Computed values

crystal; case; theory; highest filled level relative to the vacuum (on the atom's side) [eV]; lowest empty level relative to the vacuum (on the atom's side) [eV]
single V atom adsorbed on a free-standing 1H-MoS2 monolayer containing one substitutional Re at one Mo site; adatom at its adsorption site, supercell with 81 sheet atoms; HSE06+rVV10 on r2SCAN+rVV10 geometries; -4.62; -3.88